{"formula": "Sr2TiSnO6", "sg": "I4/m", "xc": "PBEsol+U+D3(BJ)-ATM", "remark": "doubtful: the cell and its end members may not have kept one structure", "energy of mixing from SrTiO3 and SrSnO3 in the I4/mcm structure [meV/atom]": 3.647}